{"compound": "orthorhombic strontium germanide SrGe", "space_group": "P212121", "method": "DFT (r2SCAN)", "magnetic moment [μB per atom]": 0.00}
{"compound": "monoclinic TaO5As", "space_group": "C2/c", "system": "Vac_O^{0} defect, oxygen chemical potential at its upper limit", "method": "DFT (r2SCAN)", "energy of formation [eV]": 2.26}
{"compound": "tetragonal CuCs2AsSe4 (130)", "space_group": "I-4", "method": "DFT (r2SCAN)", "surface energy per unit area [J/m2]": 0.24}
{"compound": "cubic intermetallic Ta8CoPt7Ga8", "space_group": "F-43m", "method": "DFT (r2SCAN)", "modulus of rigidity [GPa]": 65, "elastic modulus [GPa]": 176}